With HSE06, we obtain for an Al-on-Hf substitution complexed with a F-on-O substitution in HfO2 (space group Pca21, orthorhombic) (charge +1, spin 1/2, on the O site with 3 Hf at a mean 2.10 Å, about C1 symmetry, nucleus: Hf with 7 O at 2.08 to 2.24 Å, 3.6 Å from the atom with the most spin) (remark: a lower, rearranged state exists; the electron may be partly the host's own; the isotropic part lacks core polarization) an A_iso(¹⁷⁷Hf) of -9.22 MHz and a ¹⁷⁷Hf dipolar HFC A_dip (A∥ = A_iso + 2A_dip) of 0.28 MHz. With PBEsol on HSE06 geometries, we obtain for Hf on Y's site in cubic Y2O3 (space group Ia-3) (charge 0, spin 1/2, on the Y site with 6 O at a mean 2.28 Å, about C1 symmetry, nucleus: Hf with 6 O at 2.06 to 2.14 Å, part of the defect, 3.5 Å from the atom with the most spin) (remark: hardly checked against measurements for such a metal; the isotropic part lacks core polarization) an A_iso(¹⁷⁷Hf) of 28.8 MHz and a ¹⁷⁷Hf dipolar HFC A_dip (A∥ = A_iso + 2A_dip) of 0.16 MHz. Calculations on a Mg-on-Hf substitution complexed with a N-on-O substitution in HfZrO4 (space group Pc, monoclinic) (polar orthorhombic phase, Hf and Zr in alternate (001) planes, charge +2, spin 1/2, on the O site with 2 Hf and 1 Zr at a mean 2.11 Å, about C1 symmetry, nucleus: Hf with 6 O at 2.06 to 2.24 Å and 1 N at 2.31 Å, 2.31 Å from the atom with the most spin) with r²SCAN on HSE06 geometries (remark: the isotropic part lacks core polarization) yield an A_iso(¹⁷⁷Hf) of -10.7 MHz and a ¹⁷⁷Hf dipolar HFC A_dip (A∥ = A_iso + 2A_dip) of 0.87 MHz. With r²SCAN on HSE06 geometries, we obtain for a Hf-on-Al substitution complexed with a Hf-on-Al substitution in AlN (charge -1, spin 1/2, about Cs symmetry, nucleus: Hf with 5 N at 2.04 to 2.93 Å, part of the defect and with the most spin, mean of 2 alike) (remark: hardly checked against measurements for such a metal; the orbital term is left out, and may be large; the isotropic part lacks core polarization) an A_iso(¹⁷⁷Hf) of -1.46 MHz and a ¹⁷⁷Hf dipolar HFC A_dip (A∥ = A_iso + 2A_dip) of -5.73 MHz.